With DFT-r2SCAN, we obtain for an O atom (bonded to 2 Ga and 1 Zn; 3.72 Å from the defect) (the higher in shift of 2 such) at interstitial H (charge +1; as a hydroxyl; nearest metals Zn at 2.4 Å, Zn at 2.6 Å, Zn at 2.9 Å, In at 2.9 Å and In at 3.4 Å) in a-InGaZnO (In:Ga:Zn = 1:1:2) (remark: not checked against measurements; a learned potential made the glass; without the cell's charged background, about 0.2 eV higher per unit of positive charge; with the core hole its sign may differ) an initial-state O 1s binding-energy shift (relative to its element's mean in the defect-free film) of 0.03 eV and an initial-state O 1s binding-energy shift (relative to the same atom without the defect) of -0.03 eV.